Calculations on scandium diffusing by the vacancy mechanism in AlRu (space group Pm-3m) (substitutional on the Al site, paired with V_Al) with RPBE on r2SCAN geometries (remark: not checked against measurements; a structure wasn't relaxed in its final electronic state; an upper bound; activation energies built on it missed their lab check) yield a barrier to long-range 3D migration of 3.06 eV and an energy of the highest solute–vacancy exchange transition state above the lowest-energy solute–vacancy pair of 2.74 eV.

With rev-vdW-DF2, we obtain for CH3CHCH2 adsorbed on Ir(100) (remark: this method missed its lab check on binding energies) a harmonic free energy of adsorption at 10 Pa and 200 °C of -0.38 eV, a harmonic free energy of adsorption at 10 Pa and 300 °C of -0.11 eV and a harmonic free energy of adsorption at 10 Pa and 400 °C of 0.15 eV.

With r²SCAN, we obtain for amorphous Ta4N with one added Zn atom (largest interstitial voids as initial sites, relaxed, arithmetic mean over sites) (remark: not checked against measurements; a learned potential made the glass) a solution energy relative to bulk Zn of -0.19 eV.

With RPBE, we obtain for ZrO2 (space group P2_1/c) (tensile loading ∥ [010], lateral and shear stresses relaxed, baddeleyite structure, a < b < c, monoclinic angle β = 99°) (remark: the same calculation in r2SCAN missed its lab check; the functionals may not fail in the same way; the crystal gives way abruptly) an ideal tensile strength (ITS, first local maximum in true stress) of 13.5 GPa.